Computed values

An interstitial Ag atom in C-type Y₂O₃ was studied in DD-RSH-CAM (remark: a lower state may be missing; the guest may have taken a host atom's site; the carriers may be the host's own; a further charge may be stable; this method missed its lab check), where its lowest stable charge state q equals -1 e. Pd on Mo's site in 2H-MoS2 (space group P63/mmc) was studied in r2SCAN+rVV10 with HSE06 band edges (remark: a charge may not be stable; a lower state may be missing), where its lowest stable charge state q equals -2 e.